Calculated properties

Crystal; Symmetry; System; Functional; Remark; Result
Hf3W3C5; Cm; -; vdW-DF2; -; electronic density of states near the Fermi level (within about 0.4 eV) 0.364 states/eV per atom
Ga1 In1 Se1 Te1; #10; +1.6% uniaxial strain along [001]; PBEsol; -; electronic density of states near the Fermi level (within about 0.4 eV) 0.371 states/eV per atom
Cr1 N3 Nb1 Ti1; #164; P-3m1 order with 33% unlike pairs; r2SCAN; -; "electronic density of states near the Fermi level (within about 0.4 eV) 0.401 states/eV per atom; spin polarization P close to the Fermi level -4.82 %; maximum site-projected spin moment 2.498 μ_B"
SnSi2CGe2; P3m1; -; RPBE; doubtful; electronic density of states near the Fermi level (within about 0.4 eV) 0.115 states/eV per atom
Cr1 Mo1 O9 W1; #10; -; revTPSS; -; electronic density of states near the Fermi level (within about 0.4 eV) 0.237 states/eV per atom
Mo3 Nb1 S4 Se4; #156; -; PBE+D2; -; electronic density of states near the Fermi level (within about 0.4 eV) 0.213 states/eV per atom
hexagonal copper monoselenide; -; at 3 GPa; PBEsol; -; electronic density of states near the Fermi level (within about 0.4 eV) 0.313 states/eV per atom
O8 Pb1 Ru3; #65; -0.5% biaxial strain in the (001) plane; r2SCAN; -; electronic density of states near the Fermi level (within about 0.4 eV) 0.580 states/eV per atom